HSE06 predicts that the (010) surface of Rb2Se5 (C2/m) (8.5 Å film) has a computed electronic band gap of 1.8 eV.
r²SCAN+SOC predicts that the (100) surface of ZrIrSi (Pnma) (13.0 Å film) has a workfunction of 4.8 eV.
DD-RSH-CAM gives indium replacing calcium in CaCrF5 (C2/c, no. 15) (site fraction 1/4) a computed maximum gap around the Fermi energy of 5.520 eV, a computed gap between the highest occupied and lowest unoccupied levels of 2.071 eV, a total magnetization of the cell of 13 μ_B and a maximum local spin moment of 2.993 μ_B.
r2SCAN predicts that a neutral palladium antisite on the selenium site in a sheet of palladium selenite (vs. pure elements, 40 atoms/cell) has a ΔEf of 3.3 eV.
PBEsol predicts that the (110) surface of Li2O (P42/mnm) (12.1 Å film) has a computed direct gap Eg,dir of 2.119 eV.
r²SCAN+rVV10+SOC predicts that phosphorus replacing selenium in Zr5Sb3Se (P63/mcm, no. 193) (site fraction 1/4) (remark: doubtful: it includes the strain energy of another functional's geometry) has a substitution energy of -0.5 eV.
r2SCAN gives Sn2MnTe4 (C2/m) a density of electronic states g(E) within roughly 0.2 eV on either side of the Fermi level of 0.340 states/eV per atom, an electron spin polarization in an energy window around EF of 6.75 % and a maximum local spin moment of 3.959 μ_B.
rVV10 gives a neutral vacancy on the selenium sublattice (next to 3 W) in W3MoSe6Te2 (Imm2, no. 44) (supercell of 24 atoms) a computed maximum gap around the Fermi energy of 0.440 eV and a computed gap between the highest occupied and lowest unoccupied levels of 0.440 eV.
PBEsol predicts that the MgCdSSe(010) surface (Pm, no. 6) (slab thickness = 6.2 Å) has an E_vac − E_VBM of 6.0 eV.
r2SCAN gives a neutral nickel antisite on the gold site (10-fold site) in BaNi4Au8 (I4/mmm, no. 139) (supercell of 26 atoms) a density of electronic states g(E) within roughly 0.4 eV on either side of the Fermi level of 0.899 states/eV per atom.
r2SCAN gives a neutral Sr-on-Pb antisite in SrPb2Te3 (P-3m1) (24-atom cell, from the pure elements) a ΔEf of -3.1 eV.
rMS-RPBEl predicts that Fe5BrO8 (Pmm2, no. 25) (dopants far apart) (remark: doubtful: the run may have ended in a false, metastable or unconverged electronic or spin state) has a density of electronic states g(E) within roughly 0.4 eV on either side of the Fermi level of 0.472 states/eV per atom, an electron spin polarization in an energy window around EF of -65.77 % and a total magnetization of the cell of 32.78 μ_B.
PBEsol predicts that a neutral B vacancy in HfRh3B (Pm-3m) (35-atom cell, from the pure elements) (remark: doubtful) has a ΔEf of 0.0 eV.
PBEsol gives Sb substituting for Si (site 3 of 5) in Sn6GeSi5 (Pm) (1 in 10) a substitution energy of 0.3 eV.
LDA gives the LiTiTe2(11-20) surface (P-3m1, no. 164) (slab thickness = 9.7 Å) a computed electronic band gap of 0.0 eV.
PBEsol predicts that LaAuZnAs2 (P3m1, no. 156) (remark: doubtful: the cell is unstable against strain in DFT) has an elastic constant C11 of 141.2 GPa, an elastic constant C12 of 51.99 GPa, an elastic constant C13 of 46.85 GPa, an elastic constant C33 of 129.5 GPa and an elastic constant C44 of -41.53 GPa.